Task: estimate the r²SCAN+rVV10//rev-vdW-DF2 result for SiHI2_ad on the mixed Ni–Si termination of NiSi(111) already covered by Si adatoms at an areal density of 2.6 nm⁻² (slab area 1.16 × 10⁻¹⁴ cm² per cell) (remark: the same calculation in rev-vdW-DF2 missed its lab check on clean surfaces; an adsorbed state may be short-lived).
Answer: ΔΔE_ads vs. clean surface (positive = weaker binding) 0.49 eV

Task: estimate the optB86b-vdW on r²SCAN geometries result for vacancy-assisted Ru migration in titanium diboride (TiB2) (P6/mmm) (Ti sublattice, paired with V_Ti, rich limits at the elemental references or the onset of spontaneous vacancy formation, other compounds not considered) (remark: the same calculation in r2SCAN missed its lab check; may not be converged with the cell's size; diffusion in real samples may be far faster).
Answer: activation energy of diffusion with equilibrium vacancies, Ti-rich 10.20 eV and activation energy of diffusion with equilibrium vacancies, B-rich 6.91 eV

Q: What does r²SCAN-D4//ωB97X-D3(BJ) give for the gas-phase dissociative ionization e⁻ + RhCp(PF3) → Rh(PF3) + Cp⁺ + 2 e⁻ (remark: not checked against measurements; a ground state's spin is unsure)?
A: The thermodynamic energy threshold E_thr at 0 K is 11.16 eV.

Q: What does r2SCAN meta-GGA give for an In atom (with a share of the trapped electrons; neighbours O at 2.09, 2.19, 2.29 and 2.38 Å; nearest metal In at 2.87 Å; 1.55 Å from the defect) at an O vacancy (charge 0; the missing O was bonded to 2 In and 1 Ga; nearest metals In at 1.6 Å, In at 1.8 Å, Ga at 2.2 Å, Ga at 3.6 Å and Ga at 3.7 Å) in amorphous In-Ga oxide (In:Ga = 1:1) (remark: such values missed their lab check, which had only other elements; a learned potential made the glass)?
A: The ¹¹⁵In NQCC (C_Q) is -272 MHz and the asymmetry parameter η of the electric field gradient tensor is 0.44.

Q: What does HSE06 hybrid DFT give for a Si dangling bond (backed by three Si, a model of the Pb1 centre) near the interface of Si(001) surface covered with SiO2 (0.6 Å into the Si from interface 2, total charge 0, reaction: Si-H + NH3 → Si-NH2 + H2) (remark: one path at one site in one model; an end point may not be fully relaxed; the path dips below its start; not checked against measurements)?
A: The energy difference between final and initial states, E_f − E_i is -0.73 eV.

Q: What does r²SCAN+rVV10//rev-vdW-DF2 give for the reaction SiCl2* → SiCl* + Cl* on Ir(111) (remark: the same calculation in rev-vdW-DF2 missed its lab check)?
A: The energy barrier for the surface reaction from the adsorbed initial state is 0.22 eV and the E_TS relative to the gas-phase reactant is -3.97 eV.

Task: estimate the RPBE on r²SCAN geometries result for Ga on Al's site at the intrinsic stacking fault on (111) in aluminum (Al) (Fm-3m) (remark: not checked against measurements).
Answer: ΔE_seg (site adjacent to the fault plane, nearest position, negative = segregation favored) -0.033 eV

Task: estimate the r²SCAN ΔSCF on HSE06 geometries result for the mean line of the regular O atoms inside the amorphous SiO2 in a stack of amorphous SiO2 capped with amorphous Y2O3 (remark: one small model of the interface; includes this model's interface dipole).
Answer: O 1s XPS peak shift towards higher binding energy from the average position inside the amorphous Y2O3 3.41 eV

Task: estimate the LAK on r²SCAN geometries result for an O atom (bonded to 2 Ga and 1 Zn; 2.89 Å from the defect) at an O vacancy holding two H (charge 0; as two H on metals; the missing O was bonded to 1 Ga and 3 Zn; nearest metals Zn at 2.0 Å, Zn at 2.1 Å, Ga at 2.6 Å, Zn at 2.8 Å and Zn at 3.3 Å) in amorphous oxide with a metal composition of In:Ga:Zn = 1:3:6 (remark: such values missed their lab check; a learned potential made the glass).
Answer: C_Q(¹⁷O) 5.26 MHz

Q: What does r²SCAN+rVV10 give for phenol adsorbed on Ru(0001), with a full layer of H in fcc hollows (molecular adsorbate, areal density 0.99 nm⁻²) (remark: not checked against measurements)?
A: The E_slab+ads − E_slab − E_ads,free is -0.70 eV.

Task: estimate the r2SCAN meta-GGA result for interstitial Ga in amorphous Al2O3 (charge state +1, E_F at midgap, averaged over the lowest-energy site of each cell) (remark: not checked against measurements; a learned potential made the glass).
Answer: insertion energy relative to bulk Ga 0.77 eV and solution energy relative to a free Ga atom -2.07 eV

Q: What does r2SCAN meta-GGA give for an O atom (bonded to 1 In and 2 Ga; 2.85 Å from the defect) at interstitial H (charge -1; as a hydroxyl; nearest metals Ga at 2.3 Å, In at 2.5 Å, Ga at 2.6 Å, In at 2.8 Å and Ga at 2.9 Å) in amorphous oxide with a metal composition of In:Ga:Zn = 1:2:1 (remark: such values missed their lab check; a learned potential made the glass; it may ionize in a larger cell; metals trap two of the electrons, and in HSE06 such forms are almost never as stable as charge +1; includes a lasting rearrangement of the glass)?
A: The C_Q(¹⁷O) is 5.33 MHz and the asymmetry parameter η of the electric field gradient tensor is 0.41.

Q: What does r²SCAN ΔSCF give for the (S_O + F_i) complex in monoclinic hafnium dioxide (charge +1, on the O site with 3 Hf at 2.04 to 2.14 Å, atom: S with 1 O at 1.72 Å and 5 Hf at 2.39 to 3.10 Å, part of the defect) (remark: such values missed their lab check, which had only other elements)?
A: The S 2p binding energy minus that of sulfur substituting for oxygen in charge state 0 is 2.27 eV, the S 2p BE shift due to initial-state effects, relative to the S-on-O defect at q = 0 is 2.22 eV and the S 2p XPS shift due to final-state effects (referenced to sulfur substituting for oxygen in the 0 charge state) is 0.05 eV.

Q: What does r²SCAN with semicore states give for an O atom (bonded to 1 Ga and 3 Zn at 1.84 to 2.14 Å) in a-InGaZnO4 at a low density of 5.53 g/cm³ (pristine, quenched model 4) (remark: such values missed their lab check; a learned potential made the glass)?
A: The C_Q(¹⁷O) is -4.17 MHz.

Task: estimate the PBEsol on r²SCAN geometries result for the model's 48 O atoms bonded to four Hf in the monoclinic HfO2(010) in a stack of monoclinic HfO2(010) between Mo(110) electrodes with 5.6 more O per nm² (remark: atoms' shifts narrowly missed their lab check; one small model of the interface; the shift's zero is unsure by a few tenths of an eV).
Answer: site-averaged O 1s core-level binding-energy shift (initial-state approximation, referenced to the mean for monoclinic HfO2(010) sites 3 to 5.5 Å from the metal) 0.24 eV, lowest O 1s binding-energy shift in the initial-state approximation, with respect to the average for atoms 3–5.5 Å from the metal in monoclinic HfO2(010) 0.03 eV and maximum initial-state O 1s core-level shift relative to the mean line in monoclinic HfO2(010) at 3 to 5.5 Å from the metal 0.55 eV

Q: What does B2GP-PLYP-D3(BJ)//ωB97X-D3(BJ) give for the gas-phase dissociative ionization e⁻ + GaCl3(thf) → GaCl2(thf)⁺ + Cl + 2 e⁻ (thf: tetrahydrofuran) (remark: not checked against measurements)?
A: The thermodynamic energy threshold E_thr at 0 K is 10.74 eV.

Q: What does r²SCAN-D4//ωB97X-D3(BJ) give for the gas-phase dissociative ionization e⁻ + BMe2Br → BMeBr⁺ + CH3 + 2 e⁻ (remark: not checked against measurements)?
A: The thermodynamic energy threshold E_thr at 0 K is 10.85 eV.

Task: estimate the rev-vdW-DF2 result for CH3CHCHC* dissociation to CH3CCHC* + H* over Si-terminated HfSi(210) (lattice constants b < c < a) (remark: not checked against measurements).
Answer: reaction energy with each species adsorbed separately 0.05 eV

Q: What does r2SCAN meta-GGA give for an O atom (bonded to 3 Ga at 1.88 to 1.99 Å) in a-Ga2O3 (pristine, quenched model 3) (remark: such values missed their lab check; a learned potential made the glass)?
A: The C_Q(¹⁷O) is 6.37 MHz and the asymmetry parameter η of the electric field gradient tensor is 0.13.

Q: What does LAK on r²SCAN geometries give for an O atom (bonded to 2 Ga and 1 Zn at 1.84 to 2.01 Å) in amorphous oxide with a metal composition of In:Ga:Zn = 2:1:1 (pristine, quenched model 6) (remark: such values missed their lab check; a learned potential made the glass)?
A: The C_Q(¹⁷O) is 4.38 MHz.

Q: What does optB88-vdW//r²SCAN+rVV10 give for the reaction Hf(OtBu)4 → Hf(OtBu)3* + OtBu* (Hf(OtBu)4 = tetrakis(tert-butoxo)hafnium) on amorphous Al2O3 with 7.2 OH per nm² (2.22 nm² cell) (remark: r2SCAN+rVV10 missed its lab check on barriers; includes a surface proton's move; one patch of a glass that a learned potential made; the saddle may be that of another motion; the slab has a lower form)?
A: The activation barrier from the adsorbed state is 0.93 eV.

Task: estimate the LAK on r²SCAN geometries result for an In atom (with a share of the trapped electrons; neighbours O at 2.10, 2.33 and 2.34 Å; nearest metal Zn at 3.21 Å; 2.38 Å from the defect) at interstitial H (charge -1; as a hydroxyl; nearest metals In at 2.4 Å, Zn at 2.5 Å, In at 2.6 Å, Zn at 2.6 Å and Ga at 3.5 Å) in amorphous oxide with a metal composition of In:Ga:Zn = 1:1:4 (remark: such values missed their lab check, which had only other elements; a learned potential made the glass; it may ionize in a larger cell; metals trap two of the electrons, and in HSE06 such forms are almost never as stable as charge +1).
Answer: ¹¹⁵In NQCC (C_Q) -312 MHz and asymmetry parameter η of the electric field gradient tensor 0.62

Task: estimate the DFT-LDA result for polar orthorhombic (Pca21) Hf0.5Zr0.5O2 with Ca on 3.12% of the cation sites and compensating vacancies on 1.56% of the O sites ((001) film at +3% biaxial strain, one quasi-random Zr16Hf15CaO63 cell, single domain, axis 1 the long one and 3 along the polarization as counted from fluorite) (remark: not checked against measurements).
Answer: elastic tensor component C44 79 GPa, elastic tensor component C55 64 GPa and elastic tensor component C66 94 GPa

Q: What does r²SCAN+rVV10 give for atomic F adsorbed on hydroxylated MgO(111), with 13.1 bridging OH per nm² (coverage 1.09 per nm²) (remark: a self-trapped state could be lower; the gap nearly closes, so it's sensitive to the cell and method; at best metastable, as a reacted form is lower in r2SCAN+rVV10)?
A: The dispersion component of the adsorption energy from the nonlocal correlation functional is -0.05 eV, the change in zero-point energy upon adsorption is 0.04 eV and the top harmonic vibrational wavenumber of the adsorbate is 302 1/cm.